Calculated properties

Compound & Space group & lab value & Theory & Result \\
\hline
Li2MnCl4 & Imma, No. 74 & - & HSE & redshift of the HSE06 gap Eg upon FM alignment of the moments 0.72 eV; HSE06 band gap Eg for ferromagnetic ordering 4.79 eV \\
Na3B3O4(OH)4 & Cc, No. 9 & - & r2SCAN+rVV10 & net magnetic moment μ 0.00 μB per atom \\
Ca3Fe2Si3O12 & Ia-3d & bulk modulus = 159 GPa (andradite, single crystal, isothermal, static compression) & r2SCAN+U & bulk elastic modulus 155 GPa \\
Cu2PdF6 & P2_1/c, No. 14 & - & HSE & computed electronic band gap 3.19 eV \\